Calculated properties

AuSb2 deposited on SiGe(110) was studied in DFT-r2SCAN, where its specific interface energy γ_i equals 0.69 J/m².
Within DFT-r2SCAN, W on AlGaAs2(110) is found to have a specific interface energy γ_i of 1.89 J/m².
PdSb deposited on 3C-SiC(100) was studied in DFT-r2SCAN, where its specific interface energy γ_i equals 1.48 J/m².
RuAl on c-BN(001) was studied in DFT-r2SCAN, where its specific interface energy γ_i equals 4.02 J/m².
MgCu2 deposited on AlAs(001) was studied in DFT-r2SCAN, where its specific interface energy γ_i equals 0.62 J/m².
Within DFT-r2SCAN, WIr3 deposited on β-Ga2O3(100) is found to have a specific interface energy γ_i of 2.74 J/m².
Nb3Sb on AlGaSb2(110) was studied in DFT-r2SCAN, where its specific interface energy γ_i equals 0.97 J/m².
Within DFT-r2SCAN, Ni2Si deposited on Si(110), with interfacial Sc is found to have a specific interface energy γ_i of 0.61 J/m².
Within DFT-r2SCAN, TiN deposited on H-terminated diamond(111) is found to have a specific interface energy γ_i of 0.54 J/m².
Within DFT-r2SCAN, ZrIr2 deposited on 3C-SiC(110) is found to have a specific interface energy γ_i of 1.18 J/m².
FeCo2Al on AlN(000-1) was studied in DFT-r2SCAN, where its specific interface energy γ_i equals 3.07 J/m².
Within DFT-r2SCAN, NiSi2 deposited on c-BN(001) is found to have a specific interface energy γ_i of 3.16 J/m².